At the HSE06 level, H interstitial (H_i) near the interface, nitrided SiO2 on 4H-SiC polar faces (1.5 Å into the amorphous SiO2 from interface 1, the Si face, (0001), of 4H-SiC against nitrided SiO2, bonded to 1 C at charge +2, bonded to 1 C at charge -1) (remark: one site in one model) shows an integrated spin density in charge state 0 of 1 Bohr magnetons, a shortest bond distance from the H atom, to a neighbouring C, charge state 0 of 1.094 Å, an IAO charge of the H atom, charge state 0 of 0.20 e and a Hirshfeld spin moment of the Si atom carrying the most spin, charge state 0 of 0.58 Bohr magnetons.
According to HSE06, oxygen vacancy near the Si4O5N2/Si(001) interface (at a depth of 0.6 Å in amorphous Si4O5N2 from interface 1, 2-fold coordinated by Si) (remark: one site in one model) has an integrated spin density in charge state -1 of 1 Bohr magnetons, a d(Si–Si), shortest across the vacancy in the -1 charge state of 4.41 Å and a Hirshfeld spin moment of the Si atom carrying the most spin, charge state -1 of 0.63 Bohr magnetons.
According to HSE06, an O vacancy with added NH near the interface of amorphous Al2O3 on amorphous InGaZnO4 (0.2 Å into the amorphous InGaZnO4 from interface 1) (remark: one site in one model) has an integrated spin density in charge state +1 of 1 Bohr magnetons and a Hirshfeld spin moment of the N atom carrying the most spin, charge state +1 of 0.74 Bohr magnetons.
At the HSE06 level, an O vacancy with added H near the interface of amorphous Al2O3 on amorphous In3GaZn2O8 (2.6 Å into the amorphous In3GaZn2O8 from interface 1) (remark: one site in one model; the passivant doesn't stay bonded at the defect) shows an integrated spin density in charge state +1 of 0.00 Bohr magnetons, a shortest bond distance from the H atom, to a neighbouring O, charge state +1 of 0.969 Å and an IAO charge of the H atom, charge state +1 of 0.36 e.
At the HSE06 level, substrate-free 1L 2H-MoS2 containing an intralayer Fe interstitial (remark: the same atoms are lower as another defect; may be a broken-symmetry spin state; such sites, shapes and spins missed their lab check) shows a net spin polarization N_↑ − N_↓ in the 0 charge state of 0.0 Bohr magnetons.
At the HSE06 level, an O vacancy with added F near the interface of amorphous SiO2 on amorphous InGaZnO4 (1.2 Å into the amorphous InGaZnO4 from interface 2) (remark: one site in one model) shows an integrated spin density in charge state +1 of 0.00 Bohr magnetons, a shortest bond distance from the F atom, to a neighbouring In, charge state +1 of 2.18 Å and an IAO charge of the F atom, charge state +1 of -0.53 e.
According to rev-vdW-DF2 on r²SCAN+rVV10 geometries, one Se atom on free-standing monolayer h-BN with a single B vacancy (at the transition state for passing through) has a net spin moment of 1 Bohr magnetons.
At the HSE06 level, a Si vacancy near the SiO2/Si(111) interface (Si side of interface 1, 0.9 Å in, 1×O + 3×Si bonding) (remark: one site in one model; the carrier is trapped on other atoms nearby) shows an integrated spin density in charge state -2 of 0.00 Bohr magnetons and a shortest interatomic distance across the vacant site, O-Si, for charge state q = -2 of 3.36 Å.
According to HSE06, a near-interface O vacancy with 2 N substituted for 2 O beside it, for amorphous HfO2 on amorphous InGa3Zn2O8 (0.2 Å from interface 1 on the amorphous HfO2 side) (remark: one site in one model) has an integrated spin density in charge state 0 of 0.00 Bohr magnetons.
At the HSE06 level, Al on Mo's site in free-standing monolayer 2H-MoSe2 (remark: such sites, shapes and spins missed their lab check) shows a net spin polarization N_↑ − N_↓ in the -2 charge state of 1 Bohr magnetons, a nearest-neighbor distance of the Al atom (to Se) in the -2 charge state of 2.48 Å and an Al Bader charge, charge state -2 of 2.26 e.
According to HSE06, nitrogen vacancy near the Al2O3/GaN(0001) interface (GaN (0001) Ga-face against Al2O3, interface 1, 1.5 Å into GaN, site bonded to 4 Ga) (remark: one site in one model; the defect moves or rebonds away from this site) has an integrated spin density in charge state +2 of 1 Bohr magnetons, a d(Ga–Ga), shortest across the vacancy in the +2 charge state of 3.25 Å and a Hirshfeld spin moment of the Ga atom carrying the most spin, charge state +2 of 0.45 Bohr magnetons.
At the HSE06 level, an O vacancy with added 2 H near the interface of amorphous HfO2 on amorphous In3GaZn2O8 (2.9 Å into the amorphous In3GaZn2O8 from interface 1) (remark: one site in one model) shows an integrated spin density in charge state +2 of 0.00 Bohr magnetons.
At the HSE06 level, Sn-site B in free-standing 1T-SnS2 single layer (remark: such sites, shapes and spins missed their lab check) shows a net spin polarization N_↑ − N_↓ in the +2 charge state of 1 Bohr magnetons, a nearest-neighbor distance of the B atom (to S) in the +2 charge state of 1.91 Å, a B Bader charge, charge state +2 of 1.59 e, a net spin polarization N_↑ − N_↓ in the +1 charge state of 0.0 Bohr magnetons, a nearest-neighbor distance of the B atom (to S) in the +1 charge state of 1.91 Å and a B Bader charge, charge state +1 of 1.56 e.
According to HSE06, a vacancy of W in free-standing monolayer WSe2 (2H) under 4% biaxial tension (remark: such sites, shapes and spins missed their lab check) has a net spin polarization N_↑ − N_↓ in the 0 charge state of 0.0 Bohr magnetons and a net spin polarization N_↑ − N_↓ in the -1 charge state of 1 Bohr magnetons.
At the HSE06 level, an O vacancy near the interface of amorphous Al2O3 on amorphous InGaZn4O7 (2.6 Å into the amorphous InGaZn4O7 from interface 2, at a site bonded to 3 In) (remark: one site in one model) shows an integrated spin density in charge state 0 of 0.00 Bohr magnetons and a d(In–In), shortest across the vacancy in the 0 charge state of 3.07 Å.
At the r²SCAN level, interstitial Cu in amorphous Si2N2O (charge state -1, averaged over the lowest-energy site in each cell) (remark: a learned potential made the glass; the guest binds to a flaw of the glass in some cells) shows a net magnetic moment (spin) of 0 Bohr magnetons.
At the HSE06 level, Ti adatom on freestanding monolayer 1T-ZrSe2 (remark: such sites, shapes and spins missed their lab check) shows a net spin polarization N_↑ − N_↓ in the +2 charge state of 2 Bohr magnetons, a nearest-neighbor distance of the Ti atom (to Se) in the +2 charge state of 2.48 Å, a height of titanium above the surface atomic plane of the 2D layer (charge state +2) of 1.09 Å, a Ti Bader charge, charge state +2 of 1.39 e, a net spin polarization N_↑ − N_↓ in the +1 charge state of 3 Bohr magnetons and a nearest-neighbor distance of the Ti atom (to Se) in the +1 charge state of 2.46 Å.
At the HSE06 level, V_O + 2 H near the a-HfO2/a-SiO2 interface (0.3 Å from interface 1 on the amorphous HfO2 side) (remark: one site in one model; the passivant doesn't stay bonded at the defect) shows an integrated spin density in charge state +4 of 0.00 Bohr magnetons.
At the HSE06 level, a near-interface hydrogen interstitial in HfO2/SiO2/strained Si0.75Ge0.25(001) (lattice-matched in plane to Si) (Si0.75Ge0.25 side of interface 4 with SiO2 (lower Si0.75Ge0.25(001) face), distance 6.6 Å, bonded neighbors 2 Si for charge +1 and 1 Si for charge -1) (remark: one site in one model) shows an integrated spin density in charge state +1 of 0.00 Bohr magnetons, a shortest bond distance from the H atom, to a neighbouring Si, charge state +1 of 1.594 Å and an IAO charge of the H atom, charge state +1 of -0.13 e.
According to HSE06, Se adatom on free-standing monolayer h-BN (remark: such sites, shapes and spins missed their lab check) has a net spin polarization N_↑ − N_↓ in the -1 charge state of 1 Bohr magnetons, a nearest-neighbor distance of the Se atom (to B) in the -1 charge state of 2.24 Å and a Se Bader charge, charge state -1 of -0.61 e.
According to HSE06, an N dangling bond bonded to three Ga, close to the interface of Si3N4 on polar GaN faces (N-face GaN(000-1)/Si3N4, interface no. 2, 1.0 Å on the GaN side) (remark: one site in one model) has an integrated spin density in charge state 0 of 1 Bohr magnetons, a shortest bond distance from the N atom, to a neighbouring Ga, charge state 0 of 1.91 Å, an IAO charge of the N atom, charge state 0 of -0.60 e and a Hirshfeld spin moment of the N atom carrying the most spin, charge state 0 of 0.70 Bohr magnetons.
At the HSE06 level, defect complex of N_O and H near the interface of amorphous HfO2 on amorphous InGaZn4O7 (2.7 Å from interface 1 on the amorphous InGaZn4O7 side) (remark: one site in one model; the passivant doesn't stay bonded at the defect; its depth differs with its charge) shows an integrated spin density in charge state +3 of 1 Bohr magnetons and a Hirshfeld spin moment of the N atom carrying the most spin, charge state +3 of 0.61 Bohr magnetons.
At the HSE06 level, a Ga dangling bond (backed by three As) near the interface of Al2O3 on In0.5Ga0.5As(110) (0.8 Å into the In0.5Ga0.5As from interface 2, the lower (110) face of In0.5Ga0.5As against Al2O3) (remark: one site in one model) shows an integrated spin density in charge state +1 of 0.00 Bohr magnetons, a shortest bond distance from the Ga atom, to a neighbouring As, charge state +1 of 2.429 Å and an IAO charge of the Ga atom, charge state +1 of 0.24 e.
At the HSE06 level, an O vacancy near the interface of amorphous Hf0.5Zr0.5O2 on amorphous SiO2 (3.1 Å into the amorphous SiO2 from interface 1, at a site bonded to 2 Si) (remark: one site in one model) shows an integrated spin density in charge state +1 of 1 Bohr magnetons, a d(Si–Si), shortest across the vacancy in the +1 charge state of 4.01 Å and a Hirshfeld spin moment of the Si atom carrying the most spin, charge state +1 of 0.65 Bohr magnetons.
At the HSE06 level, Sb_Ge point defect in unsupported puckered 2D GeSe (remark: such sites, shapes and spins missed their lab check) shows a net spin polarization N_↑ − N_↓ in the -1 charge state of 0.0 Bohr magnetons, a nearest-neighbor distance of the Sb atom (to Se) in the -1 charge state of 2.62 Å, a Sb Bader charge, charge state -1 of 0.53 e, a net spin polarization N_↑ − N_↓ in the -2 charge state of 1 Bohr magnetons, a nearest-neighbor distance of the Sb atom (to Se) in the -2 charge state of 2.66 Å and a Sb Bader charge, charge state -2 of 0.28 e.
At the r²SCAN level, a single Sn interstitial in amorphous SiOₓ, x = 1.5 (charge: 0, configurational average over supercells) (remark: the glass is a bond-switching model; an electronic state is unsure) shows a total magnetic moment at the transition state of migration of 0 Bohr magnetons, a NN distance of Sn (migration transition state, TS) of 2.33 Å and an E_strain(TS) of the amorphous host, migration of 1.53 eV.
According to HSE06, N on S's site beside a vacancy of S across the layer in free-standing monolayer 2H-WS2 (remark: such sites, shapes and spins missed their lab check) has a net spin polarization N_↑ − N_↓ in the +1 charge state of 0.0 Bohr magnetons, a nearest-neighbor distance of the N atom (to W) in the +1 charge state of 1.93 Å, a N Bader charge, charge state +1 of -1.46 e, a net spin polarization N_↑ − N_↓ in the 0 charge state of 1 Bohr magnetons, a nearest-neighbor distance of the N atom (to W) in the 0 charge state of 1.94 Å and a N Bader charge, charge state 0 of -1.45 e.
According to HSE06, interstitial H near the interface of amorphous Al2O3 on amorphous InGa3Zn2O8 (0.6 Å into the amorphous InGa3Zn2O8 from interface 1, bonded to 1 O at charge +1, bonded to 1 Zn at charge -1) (remark: one site in one model) has an integrated spin density in charge state -1 of 0.00 Bohr magnetons, a shortest bond distance from the H atom, to a neighbouring Zn, charge state -1 of 1.685 Å and an IAO charge of the H atom, charge state -1 of -0.45 e.
According to HSE06, a Ge vacancy near the interface of pseudomorphic Si0.75Ge0.25 on Si(001) (3.4 Å into the Si0.75Ge0.25 from interface 1, at a site bonded to 2 Ge + 2 Si) (remark: one site in one model) has an integrated spin density in charge state -2 of 0.00 Bohr magnetons and a shortest interatomic distance across the vacant site, Si-Ge, for charge state q = -2 of 2.68 Å.
According to HSE06, interstitial-type H defect near the boundary of non-crystalline ZrO2 on non-crystalline Al2O3 (host a-ZrO2, depth from interface 1: 2.8 Å, bonded neighbors: 1 O at q = +1, 2 Zr at q = -1) (remark: one site in one model) has an integrated spin density in charge state -1 of 0.00 Bohr magnetons, a shortest bond distance from the H atom, to a neighbouring Zr, charge state -1 of 1.969 Å and an IAO charge of the H atom, charge state -1 of -0.25 e.
At the HSE06 level, oxygen vacancy near the GeO2/Ge(001) interface (at a depth of 4.9 Å in amorphous GeO2 from interface 2, 2-fold coordinated by Ge) (remark: one site in one model) shows an integrated spin density in charge state 0 of 0.00 Bohr magnetons and a d(Ge–Ge), shortest across the vacancy in the 0 charge state of 4.56 Å.
At the HSE06 level, O_i point defect near the SiO2-on-Si3N4 interface (distance to interface 1 = 1.9 Å, in a-SiO2, CN(Si) = 2 at q = +2, CN(Si) = 2 at q = -2) (remark: one site in one model; the defect moves or rebonds away from this site) shows an integrated spin density in charge state 0 of 0.00 Bohr magnetons, a shortest bond distance from the O atom, to a neighbouring Si, charge state 0 of 1.631 Å and an IAO charge of the O atom, charge state 0 of -0.92 e.